Calculated properties

diamond cubic Si, Sb$_\text{Si}$-Te$_\text{Si}$ pair, charge 0, spin 1/2, about C3v symmetry, nucleus: Sb with 3 Si at 2.54 Å and 1 Te at 3.25 Å, part of the defect, 4.05 Å from the atom with the most spin; DD-PBE0 on HSE06 geometries (remark: the cell is far too small for this state; rough, as it's sensitive to the k-mesh; the isotropic part lacks core polarization); isotropic ¹²¹Sb hyperfine coupling a: -8.24 MHz; axial ¹²¹Sb hyperfine coupling b (A∥ = a + 2b): 1.74 MHz
cubic GaP, point defect Sb$_\text{Ga}$, charge -1, spin 1/2, about C3v symmetry, nucleus: Sb with 3 P at 2.59 Å, part of the defect and with the most spin; PBEsol on HSE06 geometries (remark: the isotropic part lacks core polarization; in a test radical the isotropic part was over 25% off the all-electron value); isotropic ¹²¹Sb hyperfine coupling a: 2013 MHz; axial ¹²¹Sb hyperfine coupling b (A∥ = a + 2b): 200 MHz